Computed values

formula	system	method	remark	areal density of contacts from the film's Sc to the electrode's Pd [per nm²]	shortest length of contacts from the film's Sc to the electrode's Pd [Å]	mean length of contacts from the film's Sc to the electrode's Pd [Å]
(0001)-oriented wurtzite Al$_{0.67}$Sc$_{0.33}$N between shorted (001)-oriented palladium electrodes	8 cation planes thick, ordered alloy with zigzag chains of the rarer cation, fcc Pd strained to fit the film, abrupt single-domain model, at the interface that the polarization points away from	r²SCAN+rVV10	not checked against measurements; the electrode is strained by up to 6.7%; an electrode reconstructed	13.3	2.72	3.17